{"compound": "NbB3", "space_group": "C2/c", "system": "(001) surface", "method": "DFT-r2SCAN", "surface formation energy [J m-2]": 1.38}
{"compound": "Ca₂LaGeN", "space_group": "P4/mmm", "system": "(001)-oriented surface", "method": "DFT-r2SCAN", "surface formation energy [J m-2]": 0.93}